Compound & System & Theory & Remark & Vacuum-level shift upon adsorption (vs. the adsorbate-free surface) [eV] \\
\hline
silicon (100) surface in the 2×1 reconstruction with one fluorine atom bonded to each dimer atom & reacted AlEt3 (split into C4H10AlF (with F from the slab, on F) and C2H5 (on Si)), coverage 0.85 per nm² & r²SCAN on r²SCAN+rVV10 geometries & other products may be lower & -0.72 \\
bare Ge(100) slab with p(2×2) dimer buckling & adsorbed product of the step Ti(NMe2)4 → Ti(NMe2)3* + NMe2*, coverage 0.78 per nm² & r²SCAN on r²SCAN+rVV10 geometries & the product may have lower forms & -1.33 \\
clean m-HfO$_{2}$(001) & reacted Ta(NMe2)5 (split into C8H24N4Ta (on Hf and O) and C2H6N (on Hf)), coverage 0.95 per nm² & r²SCAN on r²SCAN+rVV10 geometries & the surface is metastable, as it has a lower form; includes a rearrangement of the slab; other products may be lower & -1.28 \\
surface-hydroxylated m-ZrO$_{2}$(001) (7.5 OH_br/nm²) & adsorbed product of the step O-Hf(C5H5)(NMe2)2* + H2O → O-Hf(C5H5)(NMe2)(OH)* + HNMe2 (earlier: HfCp(NMe2)3 binds at O-H and loses NMe2 as HNMe2), coverage 0.93 per nm² & r²SCAN on r²SCAN+rVV10 geometries & the product may have lower forms & -0.38 \\